First-principles data

1. a-InGaZnO4 (low density, 5.53 g/cc), O atom (bonded to 2 In and 1 Zn at 1.93 to 2.05 Å), defect-free, melt-quenched sample 7: r2SCAN with semicore states (remark: such values missed their lab check; a learned potential made the glass) quadrupole coupling C_Q of ¹⁷O 5.61 MHz